DFT results

| formula | space group | theory | colour CIELAB (L*) | colour CIELAB (a*) | colour CIELAB (b*) | colour CIELAB (C*) |
|---|---|---|---|---|---|---|
| tetragonal Ga4Pd3SnSr2 | P-4m2, #115 | r2SCAN meta-GGA | 83 | -4 | 9 | 10 |
| Cu2PdSe4 | Imma | r2SCAN meta-GGA | 80 | -4 | 4 | 6 |
| Sr2CaPt7Al2 | R-3m | r2SCAN meta-GGA | 81 | -3 | 1 | 3 |
| FeNi9Al2 | P4/mmm | r2SCAN meta-GGA | 86 | -2 | 3 | 4 |